Calculated properties

Compound, Space group, System, Theory, Remark, Result
Sr2IrPtIn4, Amm2, -, HSEsol, -, average DOS within approximately ±0.2 eV of the Fermi level 0.352 states/eV per atom
Mg2CdSe2Te, "Cmc2_1, #36", -3% strain applied along the [100] axis, r2SCAN, -, longest Mg bond length in the first coordination shell 2.775 angstrom; average lateral strain 0.982 %
lanthanum nickel indium carbide (La2NiInC), "P4/mmm, #123", -, LDA, -, average DOS within approximately ±0.2 eV of the Fermi level 0.957 states/eV per atom
magnesium scandium germanide (Mg2ScGe), "P4/mmm, #123", -, PBEsol, -, elastic modulus C13 29.39 GPa; elastic modulus C33 113.9 GPa; elastic modulus C44 56.70 GPa; isotropically averaged Drude plasma energy 4.753 eV; ω_p (basal plane) 4.983 eV; c-axis Drude plasma frequency 4.258 eV
ordered Hf0.5Ti0.5Se2, "P2/m, #10", -, optB88-vdW, -, average DOS within approximately ±0.2 eV of the Fermi level 0.167 states/eV per atom
ordered Al0.25Ga0.75Y, "P4/mmm, #123", -, AM05, -, theoretical E_g 0.00 eV
Nb-Ir compound NbIr7, "Fm-3m, #225", -, PBEsol, -, Poisson's ratio (Voigt–Reuss–Hill average) 0.245; aggregate compressional wave velocity V_P 5.637 km s⁻¹; shear sound speed (polycrystalline) 3.276 km s⁻¹; Debye temperature from elastic wave velocities 445.5 K
AgZnVS4, I-4, -, PET-OMAD-S (machine-learned potential), -, bulk elastic modulus 30 GPa
hafnium tin platinum sulfide (HfSnPtS6), "P3m1, #156", -, rVV10, -, bulk elastic modulus 43 GPa
Ca4GeTe5, I4, -, PBEsol, -, "lowest zone-center optical phonon frequency (negative if imaginary) 54.83 1/cm; average electronic part of the relative permittivity 8.999; directionally averaged lattice thermal conductivity κ_L at 300 K 3.252 W/mK; lattice thermal conductivity perpendicular to the c axis at 300 K 3.192 W/mK; lattice thermal conductivity in the c direction at 300 K 3.370 W/mK; mean phonon thermal conductivity κ_ph at 300 K, excluding phonon-isotope scattering 3.306 W/mK"
Ti-Ru compound Ti2Ru, "P4/mmm, #123", -, rev-vdW-DF2, doubtful: it includes the strain energy of another functional's geometry, E_f -0.51 eV/atom
Gd-Mn-Fe compound Gd2MnFe2, "Immm, #71", external pressure of 7.5 GPa, v2-sregTM, -, net magnetic moment μ 2.62 μB/atom
Mg-Mn-Au-Sn compound MgMnAu3Sn, "R3m, #160", -, HSE06, not the ground state, theoretical E_g 0.00 eV
Cd3ZnSe3Te, "P3m1, #156", -, PBEsol, -, Debye temperature from elastic wave velocities 189.6 K
Cs2SiCl5Br, "I4mm, #107", at the lattice parameters of Cs2GeCl5Br, PBEsol, -, low-frequency dielectric constant 6.0
NiO2, R-3m, -, HSE06+D3, -, theoretical E_g^dir 2.931 eV
ordered PbGe0.6Si0.4, "R3m, #160", -, mBEEF, doubtful: it includes the strain energy of another functional's geometry, E_f 0.29 eV/atom
TiNiIrSn, I-4m2, on the lattice of TiIrRhSn, LDA+SOC, -, theoretical E_g 0.00 eV
Y-Zn-Ga compound YZnGa, "P6_3mc, #186", -, HSE06, -, elastic modulus C33 125.8 GPa; elastic modulus C44 77.36 GPa; Poisson's ratio (Voigt–Reuss–Hill average) 0.172; aggregate compressional wave velocity V_P 5.159 km s⁻¹; shear sound speed (polycrystalline) 3.247 km s⁻¹; Debye temperature from elastic wave velocities 390.4 K
Au-Cu-Sn compound Au2CuSn, "R3m, #160", (10-10) plane strained biaxially by -1.5%, PBEsol, without LO-TO splitting, highest Γ-point phonon frequency 191 1/cm
ordered Ca0.5Ba0.5Se, "R-3m, #166", -, PET-OMat-S+D3(BJ) (machine-learned potential), -, E_f -2.05 eV/atom
cadmium mercury zinc selenide (Cd2Hg2ZnSe5), "R3m, #160", -, mBEEF, doubtful: it includes the strain energy of another functional's geometry, E_f -0.48 eV/atom
Cr-Rh compound CrRh4, "I4/m, #87", -0.5% strain applied along the [100] axis, AM05+SOC, -, theoretical E_g 0.00 eV
AgCu2AuSn2, I4mm, +3.6% shear strain between [110] and [001], PET-OMat-S (machine-learned potential), doubtful: the result may have an error that comes from the set-up or the analysis; without LO-TO splitting, highest Γ-point phonon frequency 169 1/cm